| crystal | system | theory | remark | result |
|---|---|---|---|---|
| amorphous Ga-Zn oxide (Ga:Zn = 1:5) | Zn atom (bonded to 4 O; 2.89 Å from the defect) at interstitial H (charge -1; as H on metal; nearest metals Zn at 1.8 Å, Zn at 1.8 Å, Zn at 2.6 Å, Zn at 2.8 Å and Zn at 2.8 Å) | LAK on r²SCAN geometries | such values missed their lab check; a learned potential made the glass; usually not the lowest form at this charge | quadrupole coupling C_Q of ⁶⁷Zn 19.5 MHz |
| amorphous ternary oxide containing gallium and zinc in a mole ratio of 1 to 2 | Zn atom (bonded to 4 O; 3.92 Å from the defect) at an O vacancy (charge +2; the missing O was bonded to 1 Ga and 3 Zn; nearest metals Zn at 2.1 Å, Zn at 2.3 Å, Zn at 2.5 Å, Ga at 3.1 Å and Zn at 3.3 Å) | LAK on r²SCAN geometries | such values missed their lab check; a learned potential made the glass; includes a lasting rearrangement of the glass; the sign means little, as η is near 1 | quadrupole coupling C_Q of ⁶⁷Zn -34.8 MHz |
| amorphous ternary oxide containing indium and zinc in a mole ratio of 1 to 3 | Zn atom (bonded to 4 O at 1.93 to 2.06 Å), defect-free quenched configuration #5 | r²SCAN | such values missed their lab check; a learned potential made the glass | quadrupole coupling C_Q of ⁶⁷Zn 29.3 MHz; field-gradient asymmetry η 0.09 |